Computed values

When CdZn2S3 [I-4m2] is calculated with r2SCAN+D3(BJ)-ATM, the calculated largest eigenvalue gap in the neighborhood of the Fermi level is 2.126 eV and the calculated occupied-unoccupied gap is 2.126 eV.
We ran DFT-LDA on Ge substituting for Si (site 1 of 2) in TiPtSi2 [Pmn21] (25% Ge) and found that its electronic DOS in a window of about ±0.4 eV centered on the Fermi energy is 0.450 states/eV per atom.
We ran PW91 on the (010) Ti2N2O surface [Cmc21] (d_slab = 12.1 Å) and found that its valence band maximum below the vacuum level is 4.33 eV.
We ran PBE+D3(BJ) on substitutional arsenic on the selenium site (AsSe) (site 3 of 3) in W2Se3Te [P3m1] (8.33% As substitution) and found that its cell length a is 3.341 angstrom, its unit-cell edge length c is 12.86 angstrom, its average bond length at the dopant site (3 nearest neighbors) is 2.542 angstrom and its relative change in volume per atom is -0.808 %.
We ran DFT (PBE) on a neutral missing germanium atom (VGe) (site 2 of 2) in GeSi5 [P3m1] (48-site supercell) and found that its calculated occupied-unoccupied gap is 0.000 eV.
When Ga substituting for Zn (site 5 of 5) in CdZn5S3Se3 [P3m1] (5% Ga) is calculated with hybrid DFT (HSE06) (remark: doubtful: the run may have ended in a false, metastable or unconverged electronic or spin state), the calculated largest eigenvalue gap in the neighborhood of the Fermi level is 1.240 eV, the total magnetic moment per cell is 0.000 μB and the maximum atom-resolved spin moment is 0.000 μB.
When substitutional cadmium on the gold site (CdAu) in lithium hexafluoroaurate [R-3] (1 out of 4) is calculated with hybrid DFT (HSE06), the calculated largest eigenvalue gap in the neighborhood of the Fermi level is 2.016 eV, the calculated occupied-unoccupied gap is 0.590 eV, the total magnetic moment per cell is 3 μB and the maximum atom-resolved spin moment is 0.411 μB.
When Ge4Si3C [R3m] is calculated with DFT (PBE), the electronic DOS in a window of about ±0.4 eV centered on the Fermi energy is 0.074 states/eV per atom.
We ran DFT (r2SCAN) on substitutional phosphorus on the oxygen site (PO) (site 2 of 4) in HfZrTi2O8 [Cmm2] (12.5% P substitution) (remark: doubtful) and found that its calculated largest eigenvalue gap in the neighborhood of the Fermi level is 0.404 eV.
When a neutral missing zirconium atom (VZr) in Zr2Ti3N5 [C2/m] (30-atom supercell, referenced to the pure elements) is calculated with DFT (r2SCAN), the formation energy E_f is 2.54 eV.
When a neutral tungsten-on-molybdenum antisite defect (WMo) (next to 6 S) in MoWS3Se [P3m1] (36-atom supercell, referenced to the pure elements) is calculated with r2SCAN+D3(BJ), the formation energy E_f is 0.20 eV.
We ran DFT (r2SCAN) on the (11-20) surface of YAlO3 [R-3c] (10.6 Å film) and found that its surface energy per unit area is 1.52 J/m2.
When BaSrZrO4 [Cmcm] is calculated with rigid-ion Morse (force field) (remark: doubtful: the cell and its end members may not have kept one structure), the ΔE_mix vs. I4/mmm Sr2ZrO4 and I4/mmm Ba2ZrO4 is 7.914 meV/atom.
We ran rev-vdW-DF2 on a 2D sheet of SnGeSe2 [Pmc21] (3-layer) and found that its mean nearest-neighbour distance is 2.640 angstrom, its distance between the outermost atomic planes is 14.10 angstrom and its avg. interlayer spacing is 5.634 angstrom.
We ran PBE+D3(BJ) on a 2D sheet of NbSn3S8 [P-3m1] (1L) and found that its electronic DOS in a window of about ±0.2 eV centered on the Fermi energy is 0.362 states/eV per atom.
When Mn substituting for Co in Co [Fm-3m] (1 in 27) is calculated with DFT (PBEsol), the cell length a is 3.472 angstrom, the average bond length at the dopant site (12 nearest neighbors) is 2.483 angstrom and the relative change in volume per atom is 0.814 %.
When L10 CuNi [P4/mmm] is calculated with EAM (force field), the ΔH_mix from the Fm-3m end members Ni and Cu is 22.15 meV/atom.
We ran DFT (PBE) on CdSnSb2 [R3m] (remark: without LO-TO splitting) and found that its highest-frequency Γ mode without LO–TO splitting is 174 cm^-1.
We ran WC on InGa2N3 [P3m1] and found that its calculated occupied-unoccupied gap is 0.153 eV.
We ran PET-MAD-S 1.6 (machine-learned potential) on the (0001) surface of LuAl3 [P63/mmc] (9.2 Å film) and found that its surface energy per unit area is 1.30 J/m2.
When Sc2AlInN4 [Cmmm] is calculated with DFT (PBE), the avg. distance from Al to its 6 NNs is 2.132 angstrom.
When tantalum digermanide [P6222] is calculated with BLYP, the electronic DOS in a window of about ±0.2 eV centered on the Fermi energy is 0.379 states/eV per atom.
When a neutral missing carbon atom (VC) (site 4 of 5) in SnSi4C5 [R3m] (40-site supercell) is calculated with GFN1-xTB (tight binding), the calculated occupied-unoccupied gap is 0.000 eV.
When the (11-20) surface of MoP [P-6m2] (8.0 Å film) is calculated with DFT (PBEsol), the electronic DOS in a window of about ±0.2 eV centered on the Fermi energy is 0.932 states/eV per atom.
When silicon(IV) selenide [I-42d] is calculated with GLLB-SC, the calculated energy gap is 4.15 eV. In experiments on SiSe2 (phase not stated), the band gap is 2.4 eV.
When a 2D sheet of TlGaGe2Te2 [R3m] (2-layer) is calculated with PET-MAD-S 1.6+D3(BJ) (machine-learned potential), the energy of cleavage is 0.29 J/m2.
We ran EAM (force field) on the (111) surface of PdPt3 [Pm-3m] (11.4 Å film) and found that its surface energy per unit area is 2.02 J/m2.
When a neutral C vacancy in C [Fd-3m] (54-atom cell) is calculated with DFT (PBEsol), the calculated largest eigenvalue gap in the neighborhood of the Fermi level is 2.010 eV and the calculated occupied-unoccupied gap is 0.000 eV. When undoped C (diamond, Fd-3m) is measured, the band gap is 5.5 eV (bulk).
When substitutional nitrogen on the oxygen site (NO) (site 3 of 6) in Ga3AlO6 [Cm] (16.7% N substitution) is calculated with DFT (PBE) (remark: doubtful), the total magnetic moment per cell is 1 μB and the maximum atom-resolved spin moment is 0.735 μB.
We ran PBE+D3(BJ) on a neutral missing carbon atom (VC) (site 1 of 2) in tin monocarbide [P63mc] (32-atom supercell, Sn-rich conditions) and found that its formation energy E_f is 1.87 eV.
When CoIrNi2Si8 [C2/m] is calculated with PET-OMat-S (machine-learned potential), the polycrystalline shear modulus in the Voigt-Reuss-Hill approximation is 41.24 GPa, the Hill-averaged Young's modulus is 114.1 GPa, the largest normal-mode wavenumber at the simulation cell's Brillouin-zone center is 395.9 cm^-1, the ΔE_mix vs. R-3m CoNiSi4 and R-3m IrNiSi4 is 1.413 meV/atom, the isotropic Poisson ratio (VRH) is 0.383 and the longitudinal sound velocity vl (polycrystalline) is 6.033 km/s.
We ran PET-OMat-S+D3(BJ) (machine-learned potential) on a 2D sheet of WMoSe4 [C2/m] (1L) and found that its energy of cleavage is 0.55 J/m2.